compound & symmetry & case & theory & remark & result \\
\hline
VMnTlBr$_{6}$ & No. 149 & - & r2SCAN+rVV10 & - & spin polarization near E$_{F}$ 99.99 %; maximum site-projected spin moment 4.551 μ_B \\
Ni$_{4}$PtFeMn$_{4}$ & - & (110) slab, about 9 Å thick (on the ordered crystal's own axes), with Pd for the outermost Mn & HISS & doubtful & spin polarization near E$_{F}$ 23.93 % \\
AgCo & No. 164 & point defect Fe$_{\mathrm{Co}}$ (3-fold site), 6.25% Fe & PBEsol & doubtful: differences from other cells or methods may come from unequal k-meshes, smearings or other settings & spin polarization near E$_{F}$ -63.76 %; M$_{tot}$ per cell 26.74 μ_B \\
D022 Al$_{3}$V & - & point defect Co$_{\mathrm{Al}}$ (site 2 of 2), 1 in 27 & HSE06 & - & spin polarization near E$_{F}$ -69.24 %; M$_{tot}$ per cell 4.434 μ_B; maximum site-projected spin moment 1.722 μ_B \\
VCl$_{2}$I & No. 38 & point defect Pb$_{\mathrm{V}}$, 1 in 8 & r2SCAN+rVV10 & - & spin polarization near E$_{F}$ 92.21 %; M$_{tot}$ per cell 13 μ_B; maximum site-projected spin moment 1.900 μ_B \\
GaNiRuMn(110) slab & No. 216 & 4.1 Å film & HSE06 & doubtful & spin polarization near E$_{F}$ 14.07 % \\
Heusler MnCo2Si & Fm-3m & - & r2SCAN+rVV10 & doubtful: the average over energy may be far from the value at the Fermi level itself, and can even change the other way & spin polarization near E$_{F}$ 86.84 % \\
Pd$_{6}$HfSc & No. 123 & point defect Co$_{\mathrm{Pd}}$ (next to 8 Pd and 4 Sc), 1 in 24 & r2SCAN & - & spin polarization near E$_{F}$ -16.02 %; M$_{tot}$ per cell 1.931 μ_B; maximum site-projected spin moment 1.977 μ_B \\
L21 InPd$_{2}$Mn(110) slab & - & 8.9 Å film & HSE06 & doubtful & spin polarization near E$_{F}$ -11.47 % \\
FeMnCaSi$_{2}$(100) slab & No. 119 & 7.7 Å film & HISS & doubtful & spin polarization near E$_{F}$ 39.90 % \\
TiTaV2O6 & R3 & - & r2SCAN+rVV10 & - & spin polarization near E$_{F}$ -18.38 %; maximum site-projected spin moment 2.127 μ_B \\
Cu$_{2}$NiPt & No. 139 & point defect Ni$_{\mathrm{Cu}}^{0}$, 32-atom cell & HISS & - & spin polarization near E$_{F}$ -10.81 %; maximum site-projected spin moment 1.336 μ_B \\
Zn$_{2}$PtCo(110) slab & No. 225 & 8.3 Å film & HSE06 & doubtful & spin polarization near E$_{F}$ -5.75 % \\
Cu$_{2}$NiCo$_{4}$(11-20) slab & No. 160 & 4.9 Å film & r2SCAN & doubtful & spin polarization near E$_{F}$ -51.48 % \\
Ni$_{4}$Rh$_{3}$ & - & (001) slab, about 12 Å thick ({100} on the underlying cubic axes), with Ru for the outermost Rh & PBEsol & - & spin polarization near E$_{F}$ -22.44 % \\
RuTi$_{2}$Sr$_{3}$O$_{9}$ & No. 65 & point defect Nb$_{\mathrm{Ti}}$, 1 in 4 & MS1 & doubtful & spin polarization near E$_{F}$ -56.01 % \\
Ni$_{2}$Rh$_{2}$AsP & No. 99 & point defect Rh$_{\mathrm{As}}^{0}$, 24-atom cell & AM05 & - & spin polarization near E$_{F}$ -5.10 %; M$_{tot}$ per cell 1.969 μ_B; maximum site-projected spin moment 0.671 μ_B \\
MnMoTa$_{2}$(110) slab & No. 123 & 6.6 Å film & PBEsol & doubtful & spin polarization near E$_{F}$ -13.84 % \\
FeMnSr$_{3}$O$_{7}$ & No. 107 & point defect F$_{\mathrm{O}}$ (next to 1 Fe and 1 Mn), 1 in 28 & PBEsol & doubtful & spin polarization near E$_{F}$ -30.90 %; M$_{tot}$ per cell 26.36 μ_B \\
PtNi2Cu3 & Cm & neutral Ni-on-Pt antisite, 36-atom cell & OFR2 & doubtful & spin polarization near E$_{F}$ -27.87 %; maximum site-projected spin moment 0.409 μ_B \\
AlCoMn$_{2}$(110) slab & No. 99 & 4.0 Å film & BEEF-vdW & doubtful & spin polarization near E$_{F}$ -46.69 % \\
Zr$_{4}$CoAg & P4/mmm, tetragonal & (110) surface plane, 9.0 Å thick film & HSE12s & doubtful: the cells may be in different spin or electronic states, so their differences needn't come from the stated change & spin polarization near E$_{F}$ -6.03 % \\
MnPdCaGe$_{2}$(100) slab & No. 119 & 4.1 Å film & r2SCAN & doubtful & spin polarization near E$_{F}$ -8.91 % \\
Al$_{8}$Rh$_{2}$Fe & - & (001) slab, about 11 Å thick (on the ordered crystal's own axes), with Ga for the outermost Al & PBEsol & doubtful & spin polarization near E$_{F}$ 19.59 % \\
CePdIn$_4$ & Cmcm, #63 & - & BEEF-vdW & doubtful: differences from other cells or methods may come from unequal k-meshes, smearings or other settings & spin polarization near E$_{F}$ 63.58 % \\
Pt$_{3}$Co(110) slab & No. 47 & 6.6 Å film & HSE06 & doubtful & spin polarization near E$_{F}$ -36.25 % \\
Mn2ZrGe2 & I4/mmm & (100) surface, 5.6 Å film & HSE06 & - & spin polarization near E$_{F}$ -42.66 %; maximum site-projected spin moment 4.195 μ_B \\
rutile VO$_{2}$ & - & point defect Cd$_{\mathrm{V}}$, 1 in 8 & HSE06 & - & spin polarization near E$_{F}$ 100 %; M$_{tot}$ per cell 5 μ_B; maximum site-projected spin moment 1.527 μ_B \\
Ga$_{3}$CuGd(100) slab & No. 107 & 4.1 Å film & PBEsol & - & spin polarization near E$_{F}$ -24.61 %; maximum site-projected spin moment 6.986 μ_B \\
Ba3Cr2O8 & R-3m & La substituting for Ba (6-fold site), 1 in 6 & r2SCAN+rVV10 & - & spin polarization near E$_{F}$ 99.96 %; M$_{tot}$ per cell 5 μ_B; maximum site-projected spin moment 1.248 μ_B \\
CoS$_{2}$ & No. 205 & point defect Co$_{\mathrm{S}}^{0}$, 24-atom cell & r2SCAN & doubtful: the average over energy may be far from the value at the Fermi level itself, and can even change the other way & spin polarization near E$_{F}$ 66.32 % \\
In$_{3}$Pd$_{2}$ & No. 164 & point defect Fe$_{\mathrm{Pd}}$, 1 in 12 & PBEsol & - & spin polarization near E$_{F}$ -12.21 %; M$_{tot}$ per cell 1.711 μ_B; maximum site-projected spin moment 1.842 μ_B \\